First-principles data

Compound  Space group  Method  Remark  ΔE_mix vs. Imm2 HfTa2Nb2C5 and Imm2 HfMo2Nb2C5 [meV/atom]
HfTaMoNb2C5  Imm2, #44  PET-MAD-S 1.6 (machine-learned potential)  doubtful: the cell and its end members may not have kept one structure  -3.480